DFT (r2SCAN) predicts that the (10-11) surface of Y3AlO6 (R-3) (ending in half a plane of Y over O) has an averaged surface energy E_surf of 1.38 J/m², an offset of occupied surface levels above the VB edge of 0.71 eV, a depth of empty surface states below the conduction band minimum of 1.33 eV and an isotropic part of the mean tensile surface stress of 1.5 N/m.
r2SCAN+U predicts that the (001) face of monoclinic CrMn2SbO6 (P2_1/c) (Mn2O2-terminated, with 2 O beneath and, on the other side, terminated by 2 O, with CrSb beneath) has an averaged surface energy E_surf of 1.39 J/m², an offset of occupied surface levels above the VB edge of 0.55 eV, a depth of empty surface states below the conduction band minimum of 0.84 eV and an isotropic part of the mean tensile surface stress of 0.8 N/m.
r2SCAN+rVV10 predicts that the (110) face of tetragonal Zn2HgMgSe4 (I-42m) (MgHgSe2-terminated, with Zn2Se2 beneath and, on the other side, Zn2Se2-terminated, with MgHgSe2 beneath) has an averaged surface energy E_surf of 0.49 J/m² and an isotropic part of the mean tensile surface stress of 0.4 N/m.
DFT (r2SCAN) predicts that the (010) face of triclinic AlInCu2Se3S (P1) (Se-terminated, with In beneath and, on the other side, Cu-terminated, with Se beneath) has an averaged surface energy E_surf of 0.45 J/m² and an isotropic part of the mean tensile surface stress of 0.0 N/m.
DFT (r2SCAN) predicts that the (0001) face of hexagonal Zn4HfMg (P6/mmm) (terminated by 2 Zn, with Hf beneath and, on the other side, Mg-terminated, with 2 Zn beneath) has an averaged surface energy E_surf of 1.10 J/m² and an isotropic part of the mean tensile surface stress of 0.6 N/m.
DFT (r2SCAN) predicts that the (10-10) surface of La6Ti3S14 (P3) (ending in S over S, La, TiS and LaS and, on the other side, ending in S over S, La, TiS and S) has an averaged surface energy E_surf of 0.60 J/m² and an isotropic part of the mean tensile surface stress of 0.9 N/m.
DFT (r2SCAN) gives the (011) face of orthorhombic Ti4O (Pmmm) (terminated by 2 Ti, with Ti2O2 beneath and, on the other side, terminated by 2 Ti, with Ti2O beneath) an averaged surface energy E_surf of 2.17 J/m² and an isotropic part of the mean tensile surface stress of 1.7 N/m.
DFT (r2SCAN) gives the (100) face of tetragonal Ti2SrBaO6 (P4/mmm) (BaSrO2-terminated, with Ti2O4 beneath and, on the other side, Ti2O4-terminated, with BaSrO2 beneath) an averaged surface energy E_surf of 1.18 J/m², an offset of occupied surface levels above the VB edge of 1.17 eV and an isotropic part of the mean tensile surface stress of 2.2 N/m.